Simulation summary

[optB88-vdW//r2SCAN+rVV10] SiO2 (amorphous, 4.1 surface F per nm²), reaction Mo(PhEt)2 → Mo(PhEt)* + PhEt (Mo(PhEt)2 = bis(ethylbenzene)molybdenum), 1.45 nm² supercell (remark: not checked against measurements; a structure isn't fully relaxed; one patch of a glass that a learned potential made; the slab has a lower form): overall reaction energy, separated reactants to separated products = 2.84 eV, ΔE, separated reactants → separated products, annealed surface = 2.27 eV
[transition-state theory on r2SCAN+rVV10] clean (110) facet of W, reaction HfCl4 → HfCl3* + Cl* at a full inhibitor layer of phenylphosphonic acid (bound by PhPO3H2 → PC6H6O3* + ½ H2; 2.0 per nm²), less one molecule per cell,, 10 Pa gas pressure, 1.48 nm² cell (remark: not checked against measurements; other bonds change too; with estimated vibrations): base-10 logarithm of the per-site net rate in s⁻¹ at 150 °C, assuming no competing reactions = 4.2, base-10 logarithm of the per-site net rate in s⁻¹ at 250 °C, assuming no competing reactions = 4.1, base-10 logarithm of the per-site net rate in s⁻¹ at 350 °C, assuming no competing reactions = 3.9
[transition-state theory on optB88-vdW//r2SCAN+rVV10] bare Cu(111), reaction Co(CO)3(NO) → Co(CO)3* + NO* at a full inhibitor layer of butanethiol (bound by BuSH → C4H9S* + ½ H2; 6.1 per nm²), 1.48 nm² cell, gas at 10 Pa (remark: not checked against measurements; from a constrained structure, not a true saddle; the final products' energy is unknown; the inhibitors move aside, over an unknown barrier; with estimated vibrations): base-10 logarithm of the per-site net rate in s⁻¹ at 150 °C, assuming no competing reactions = -39.2, base-10 logarithm of the per-site net rate in s⁻¹ at 250 °C, assuming no competing reactions = -31.8, base-10 logarithm of the per-site net rate in s⁻¹ at 350 °C, assuming no competing reactions = -26.8
[r2SCAN+rVV10] clean TiN(100), reaction C7H5O2* → C7H5O* + O* at a full inhibitor layer of benzoic acid (bound by PhCOOH → C7H5O2* + ½ H2; 5.6 per nm²), 1.78 nm² supercell (remark: this method missed its lab check on layers' densities and losses; the products may lie far above their lowest places): ΔE_r (products adsorbed on the surface) = 2.36 eV
[r2SCAN+rVV10] amorphous HfO2 with 6.7 OH per nm², reaction O-H* + GaMe3 → O-GaMe2* + CH4 (GaMe3 = trimethylgallium) at a full inhibitor layer of butanethiol (bound by BuSH + OH* → C4H9S* + H2O; 3.3 per nm²), 1.19 nm² cell (remark: one patch of a glass that a learned potential made): Bader charge of the reacting H atom at the transition state = 0.48 e, Bader charge of the reacting Ga atom at the transition state = 1.45 e, Bader charge of the reacting C atom at the transition state = -0.48 e
[r2SCAN+rVV10] clean (0001) facet of Ru, reaction Co(iPr-amd)2 → C16H33CoN4* + H* (by C-H scission; Co(iPr-amd)2 = bis(N,N'-diisopropylacetamidinato)cobalt), 1.57 nm² supercell: d_TS(C–H) of the bond cleaved in the reaction = 1.51 Å, lower bound for the imaginary normal-mode frequency of the first-order saddle point = 1008 1/cm, zero-point energy correction to the transition-state energy relative to the separated reactants = -0.27 eV
[r2SCAN+rVV10] clean (0001) facet of Co, reaction [C4H9O3P]H* + Hf(NMe2)4 → [C4H9O3P]Hf(NMe2)3* + HNMe2 (Hf(NMe2)4 = tetrakis(dimethylamido)hafnium) at a full inhibitor layer of butylphosphonic acid (bound by BuPO3H2 → PC4H10O3* + ½ H2; 5.4 per nm²), less one molecule per cell,, 1.47 nm² supercell (remark: an unconfirmed saddle): Bader charge of the reacting O atom at the transition state = -1.49 e, Bader charge of the reacting H atom at the transition state = 0.57 e, Bader charge of the reacting Hf atom at the transition state = 2.39 e, Bader charge of the reacting N atom at the transition state = -1.28 e
[transition-state theory on optB88-vdW//r2SCAN+rVV10] amorphous Al2O3 with 7.2×10¹⁴ OH/cm², reaction [C6H6N]* + ZnEt2 → Et* + [C6H6N]ZnEt (ZnEt2 = diethylzinc) at a full inhibitor layer of aniline (bound by aniline + OH* → C6H6N* + H2O; 4.5 per nm²), 10 Pa gas pressure, 1.11 nm² cell (remark: not checked against measurements; a higher saddle may lie on the way; one patch of a glass that a learned potential made; the slab has a lower form; with estimated vibrations): decadic logarithm of the rate coefficient in s⁻¹ for reaction out of the adsorbed state at 250 °C = -14.2
[r2SCAN+rVV10] amorphous Si3N4 with 4.3×10¹⁴ cm⁻² NH2 and 4.3×10¹⁴ cm⁻² NH, reaction [C2H4S2]H* + Hf(NMe2)4 → [C2H4S2]Hf(NMe2)3* + HNMe2 (Hf(NMe2)4 = tetrakis(dimethylamido)hafnium) at a full inhibitor layer of 1,2-ethanedithiol (bound by ethanedithiol + NH2* → C2H5S2* + NH3; 3.4 per nm²), 1.16 nm² supercell (remark: one patch of a glass that a learned potential made; the reference layer relaxed to a lower form; the slab has a lower form): Bader charge of the reacting S atom at the transition state = -0.33 e, Bader charge of the reacting H atom at the transition state = 0.22 e, Bader charge of the reacting Hf atom at the transition state = 2.41 e, Bader charge of the reacting N atom at the transition state = -1.24 e
[r2SCAN+rVV10] amorphous MoO3 with 4.1 OH per nm² (a model of molybdenum's native oxide), carrying the product of O-H* + Mo(NtBu)2(NMe2)2 → O-Mo(NtBu)2(NMe2)* + HNMe2, reaction Mo(NtBu)2(NMe2)* + H2 → MoH(NtBu)(NHtBu)(NMe2)*, 1.46 nm² supercell (remark: not checked against measurements; from a constrained structure, not a true saddle; one patch of a glass that a learned potential made): energy barrier with respect to the adsorbed state = 1.22 eV, TS energy relative to separated reactants = 1.12 eV
[ωB97M-V//r2SCAN+rVV10] Si(100)-(2×1), with one OH and one H on each dimer, and every OH on the same side of the row, reaction O-[C3H9Si]* + HfCl4 → O-HfCl3* + [C3H9Si]Cl at a full inhibitor layer of (dimethylamino)trimethylsilane (bound by SiMe3(NMe2) + H* → SiC3H9* + C2H7N; 3.4 per nm²), less one molecule per cell,, 1.18 nm² cell (remark: not checked against measurements): TS energy relative to separated reactants = 0.95 eV, energy barrier with respect to the adsorbed state = 2.16 eV, energy of the adsorbed products relative to the separated reactants = -1.12 eV, overall reaction energy, separated reactants to separated products = -0.59 eV